rhombohedral Ag2S3 in R-3m, #166, pressurized to 5 GPa
functional: rVV10
volume: 17.8 Å³/atom

Zn2La in Fd-3m, on the lattice of Zn2Gd
functional: PBEsol
mean nearest-neighbour distance: 2.851 angstrom
⟨dNN⟩ (La site, 16-fold coordination): 3.197 angstrom

tetragonal Nb6MoPd in I4/mmm, #139
functional: PBEsol
density of states N(E) averaged over approximately EF ± 0.2 eV: 0.775 states/eV per atom

monoclinic RuO4 in C2/c, #15
functional: BEEF-vdW
remark: doubtful
hole effective mass (harmonic mean over directions): 5.421 m₀

TiZr2CrN4 in R3m
functional: r2SCAN
density of states N(E) averaged over approximately EF ± 0.2 eV: 0.281 states/eV per atom
spin polarization P close to the Fermi level: -23.05 %
maximum local spin moment: 2.455 μ_B

Co3PdTe8 in C2/m
functional: MS-B86bl
density of states N(E) averaged over approximately EF ± 0.4 eV: 0.421 states/eV per atom

tetragonal SrMg2InGe in I4mm, #107
functional: PET-MAD-S 1.6 (machine-learned potential)
volume: 25.5 Å³/atom

tetragonal Rh2CoGe in I4/mmm, #139
functional: r2SCAN
remark: doubtful: it relaxed to a cell whose proportions differ from the given one's by over 8%
elastic constant C12: 126.0 GPa
elastic constant C13: 206.2 GPa
elastic constant C33: 263.9 GPa
elastic constant C44: 111.2 GPa
maximum local spin moment: 2.047 μ_B
Poisson's ratio (Voigt–Reuss–Hill average): 0.351